Computed values

formula, space group, system, functional, wavenumber of the lowest-lying optical phonon at the Brillouin zone centre (negative if imaginary) [1/cm]
B2NP, P-4m2, -, PBE, 411.3
cubic O3Re, Pm-3m, +2% uniaxial strain along [001], PBEsol, 318.6
Al6As2PSb3, P3m1, +2.25% biaxial strain in the (0001) plane, r²SCAN, 39.68
Mn2Sb2Sc, P-3m1, -, PET-OMat-S (machine-learned potential), 65.13
Rh2S3, R-3c, at 3 GPa, vdW-DF, 147.6
Cl2InN2V, Cm, -, LDA, 66.44
half-Heusler LuNiSb, -, -, AM05, 165.8
CoFeMn2, P4/mmm, -, SevenNet-0 (machine-learned potential), 80.74